{"compound": "Rh3Au2Bi8", "space_group": "Cmmm, #65", "method": "r²SCAN+rVV10", "small-sphere absorption in water over the 400–700 nm range [μm²/μm³]": 13, "small-sphere absorption in water over the 700–1350 nm range [μm²/μm³]": 4.6}
{"compound": "BaMgPd2", "space_group": "Pmmn, #59", "method": "r²SCAN", "small-sphere absorption in water over the 400–700 nm range [μm²/μm³]": 26, "small-sphere absorption in water over the 700–1350 nm range [μm²/μm³]": 6.6}
{"compound": "Sc2Pt2CuZn", "space_group": "Ibam", "method": "r²SCAN", "small-sphere absorption in water over the 400–700 nm range [μm²/μm³]": 16, "small-sphere absorption in water over the 700–1350 nm range [μm²/μm³]": 5.5}
{"compound": "KPt2Pb2", "space_group": "C2/m, #12", "method": "r²SCAN", "small-sphere absorption in water over the 400–700 nm range [μm²/μm³]": 23, "small-sphere absorption in water over the 700–1350 nm range [μm²/μm³]": 6.6}